| Compound | Case | Functional | Mean length of its Si-Si bonds to the surface (before the kick) [Å] | Si-Si bond length within the group (before the kick) [Å] | Mean Si-Br bond length within the group (before the kick) [Å] | Si-H bond length within the group (before the kick) [Å] | Total Bader charge of the group (before the kick) [e] |
|---|---|---|---|---|---|---|---|
| HBr-modified Si(100) (6.8 HBr nm⁻² added to the bare p(2×2) buckled-dimer surface) | recoil ejection of SiBr3(SiH) from the surface, T = 0 K, supercell area 1.18 nm², outward normal recoil of the whole SiBr3(SiH) species, with its Si atom 3.10 Å deeper than the topmost atom and 2 Si–Si bonds to the surface | DFT (r2SCAN) | 2.37 | 2.37 | 2.22 | 1.47 | -0.15 |